First-principles data

Compound  Space group  System  Theory  Remark  net magnetization [μ_B/atom]
BiCrF6  R-3  -  WC  doubtful: it relaxed to a cell whose proportions differ from the given one's by over 8%  0.38
La2Rh4FeSb3  P-4m2  at the lattice parameters of La2Rh4FeAs3  HSE06  -  0.33
Mn6FeGaO2  Fm-3m  -  r2SCAN  -  2.39
ZrV2S4  Cm  -  r2SCAN  -  0.00